Simulation summary

ethanol adsorbed on clean Ni(100), molecular adsorption, coverage 1.04 nm⁻² / vdW-DF2 / min. d(O–Ni), adsorbate O to surface Ni: 2.26 Å